## W2AlSi3 in P4mm
DFT-PBEsol results
heat of formation: -0.37 eV atom⁻¹

## magnesium pyrovanadate in C2/m
DFT-PBEsol results
heat of formation: -2.61 eV atom⁻¹
experiment: Mg2V2O7 (triclinic, P-1): formation enthalpy -2835.9 kJ/mol (298 K)

## Pb3Zn2S5 in R3m
rVV10 results
heat of formation: -0.70 eV atom⁻¹

## Ta2Hf2Ru in I4/mmm
MACE-MPA-0 (machine-learned potential) results
heat of formation: -0.15 eV atom⁻¹